DFT results

According to r²SCAN+rVV10, a Sn_In center (site 1 of 2) in Al4AsIn2P5 (P3m1) (12.5% Sn doping) (remark: doubtful: the moment doesn't fit the electron count, so bands are partly filled on this k-mesh) has a calculated width of the largest electronic gap close to E_F of 0.961 eV and a calculated occupied-unoccupied gap of 0.000 eV.